Computed values

Formula, Space group, System, Theory, Remark, Isotropic ¹⁷⁷Hf hyperfine coupling a [MHz], Axial ¹⁷⁷Hf hyperfine coupling b (A∥ = a + 2b) [MHz]
monoclinic hafnium(IV) oxide, P2₁/c, "Ti-for-Hf substitution next to a Ca-for-Hf substitution (TiHf–CaHf), charge -1, spin 1/2, about C1 symmetry, nucleus: Hf with 7 O at 1.98 to 2.30 Å, 2.18 Å from the atom with the most spin", r2SCAN on HSE06 geometries, this charge is never the stable one; the isotropic part lacks core polarization, -18.3, 0.69
hafnium zirconate, Pc, "Y-for-Zr substitution next to a F-for-O substitution (YZr–FO), polar orthorhombic phase, Hf and Zr in alternate (001) planes, charge -1, spin 1/2, on the O site with 1 Hf and 2 Zr at a mean 2.11 Å, about C1 symmetry, nucleus: Hf with 7 O at 2.05 to 2.25 Å, 3.24 Å from the atom with the most spin", PBEsol on HSE06 geometries, hardly checked against measurements for such a metal; this charge is never the stable one; the isotropic part lacks core polarization, -4.10, 2.88